{"formula": "sulfur–krypton neutral-atom pair in isolation", "case": "lowest electronic state found, relative to the separate atoms", "xc": "scalar-relativistic LDA", "remark": "not checked against measurements", "interaction energy at a separation of 1.1 Å [eV]": 75.16, "interaction energy at a separation of 1.2 Å [eV]": 48.71, "interaction energy at a separation of 1.3 Å [eV]": 31.18, "interaction energy at a separation of 1.4 Å [eV]": 19.71, "interaction energy at a separation of 1.5 Å [eV]": 12.29, "interaction energy at a separation of 1.6 Å [eV]": 7.518}
{"formula": "underdense amorphous InGaZnO4 of density 5.53 g/cm³", "case": "In atom (with a share of the trapped electrons; neighbours O at 2.08, 2.18 and 2.18 Å; nearest metal In at 2.87 Å; 2.18 Å from the defect) at an O vacancy (charge 0; the missing O was bonded to 3 In and 1 Ga; nearest metals In at 2.2 Å, Ga at 2.2 Å, In at 2.4 Å, In at 2.8 Å and In at 3.0 Å)", "xc": "r²SCAN", "remark": "a learned potential made the glass", "Δns in the atomic sphere relative to the same atom without the defect": 0.15}
{"formula": "amorphous HfO2 with 6.7 OH per nm²", "case": "reaction Ru(cymene)(chd) → Ru(cymene)* + chd (Ru(cymene)(chd) = (1,3-cyclohexadiene)(p-cymene)ruthenium), 1.19 nm² cell", "xc": "HSE06-D3(BJ)//r2SCAN+rVV10", "remark": "r2SCAN+rVV10 missed its lab check on barriers; a lower path may exist; crowded by its periodic images; one patch of a glass that a learned potential made", "barrier height measured from the adsorbed state [eV]": 3.37, "ΔE‡ relative to the separated reactants [eV]": 1.60}
{"formula": "gas-phase dissociation SnMe3(NEt2)⁺ → SnMe2(NEt2)⁺ + CH3", "xc": "ωB97M-V//ωB97X-D3(BJ)", "remark": "not checked against measurements", "dissociation energy at 0 K [eV]": 1.88}
{"formula": "gas-phase reaction GaMe(NMe2)2 → GaMe(NMe2) + NMe2", "xc": "PBE0-D3(BJ)", "d_reactant(Ga-N), leaving ligand [Å]": 1.822, "total Mayer-Wiberg bond order to the leaving ligand": 0.95, "relaxed force constant of the dissociating bond [N/m]": 351, "q_Bader(LG), reactant (LG = leaving group) [e]": -0.56, "De (frozen fragment geometries) [kJ/mol]": 315}
{"formula": "unsupported (001) nanosheet comprising 3 cationic layers of orthorhombic Pca21-Hf0.5Zr0.5O2", "case": "polar axis c, Hf and Zr in alternate planes, with 2 H2O taken up on each face and 1 × (H⁺ taken off on the positive face and H⁺ added on the negative face) per 26 Å² cell", "xc": "one-shot HSE06 on r2SCAN+rVV10 orbitals and geometries", "remark": "not checked against measurements", "surface energy σ (mean of both faces, relative to the crystal and free H2O at 0 K) [J m⁻²]": -0.10, "energy measured from the monoclinic (P21/c) bulk and a reservoir of free H2O at 0 K [meV per cation]": 12.2, "energy of the uncleaved crystal above the bulk monoclinic phase (space group P21/c) [meV per cation]": 66.7, "E_ads(H2O) per cell vs. the bare slab (negative = favourable) [eV]": -7.453}
{"formula": "amorphous indium gallium zinc oxide with an atomic ratio of In:Ga:Zn = 1:1:2", "case": "O atom (neighbours Zn at 1.92 Å (which has 4 O), Zn at 2.01 Å (3 O), Zn at 2.07 Å (4 O), Zn at 2.14 Å (4 O); 2.5 Å from the defect) at an O vacancy holding one H (charge +1; as H on metal; the missing O was bonded to 1 In and 3 Zn; nearest metals Zn at 1.8 Å, In at 2.1 Å, Zn at 2.3 Å, Zn at 2.5 Å and Zn at 3.6 Å)", "xc": "HSE06 ΔSCF on r2SCAN geometries", "remark": "not checked against measurements; a learned potential made the glass; without the cell's charged background, about 0.2 eV higher per unit of positive charge", "oxygen 1s core-level binding energy minus its mean value in the film without defects [eV]": 0.54}
{"formula": "bare monoclinic-phase ZrO2 (-111) substrate", "case": "surface O atom (bonded to 3 Zr, and to C of the adsorbate; 0.3 Å below the adsorbate-free surface's top heavy atom) beside intact adsorbed HCOOH, coverage 0.75 per nm²", "xc": "r2SCAN+rVV10", "remark": "at best metastable, as a reacted form is lower", "length of the shortest oxygen–zirconium bond [Å]": 2.23, "largest bond length d(O–Zr) [Å]": 2.50, "O(surface)-C(adsorbate) bond distance [Å]": 1.41}